First-principles data

According to DFT-LDA, monoclinic Ga2AlPS3 [Cm] (remark: doubtful: it includes the strain energy of another functional's geometry) has an enthalpy of formation of -0.8 eV atom⁻¹. According to r²SCAN+rVV10, orthorhombic AlNbRu2Co2 [Imm2] has an enthalpy of formation of -0.1 eV atom⁻¹. At the PET-OMat-S (machine-learned potential) level, monoclinic ordered CdS0.75Te0.25 [C2/m] shows an enthalpy of formation of -0.4 eV atom⁻¹. At the SOGGA11 level, Cu4AgAl5 [P4/mmm] shows an enthalpy of formation of -0.1 eV atom⁻¹. At the SG4 level, monoclinic Cu2ZnGa2S5 [Cm] (remark: doubtful: it includes the strain energy of another functional's geometry) shows an enthalpy of formation of -0.6 eV atom⁻¹. At the rMS-RPBEl level, rhombohedral La4RhAu2In [R-3m] (remark: doubtful: it includes the strain energy of another functional's geometry) shows an enthalpy of formation of -0.7 eV atom⁻¹. According to MS0, trigonal Ta2ReS2Se4 [P3m1] (remark: doubtful: it includes the strain energy of another functional's geometry) has an enthalpy of formation of -0.5 eV atom⁻¹. At the r2SCAN meta-GGA level, rhombohedral Ni3AgCu2Sb2 [R3m] shows an enthalpy of formation of 0.1 eV atom⁻¹. At the PET-OMat-S (machine-learned potential) level, orthorhombic ordered Ta0.5Nb0.5B2 [Cmmm] shows an enthalpy of formation of -0.7 eV atom⁻¹. According to HSE06 hybrid DFT, monoclinic SrP [C2/m] (remark: doubtful: it includes the strain energy of another functional's geometry) has an enthalpy of formation of -0.9 eV atom⁻¹. According to r2SCAN meta-GGA, trigonal Al3SbAs2 [P-3m1] (P3m1 site ordering, fraction of unlike pairs = 17%) has an enthalpy of formation of -0.2 eV atom⁻¹. At the DFT-LDA level, monoclinic C14H24Pb2 [C2/m] (remark: doubtful: it includes the strain energy of another functional's geometry) shows an enthalpy of formation of 0.1 eV atom⁻¹. According to DFT (PBEsol), ZrVCu2Sn4 [P4mm] has an enthalpy of formation of -0.1 eV atom⁻¹. At the vdW-DF-cx level, tetragonal Li3BiSe4 [I-42m] (remark: doubtful: it includes the strain energy of another functional's geometry) shows an enthalpy of formation of -0.7 eV atom⁻¹. According to DFT-LDA, orthorhombic InGa4P2As3 [Imm2] (remark: doubtful: it includes the strain energy of another functional's geometry) has an enthalpy of formation of -0.3 eV atom⁻¹. According to r2SCAN meta-GGA, tetragonal Ba2Sr2SiGe [P-4m2] has an enthalpy of formation of -0.5 eV atom⁻¹.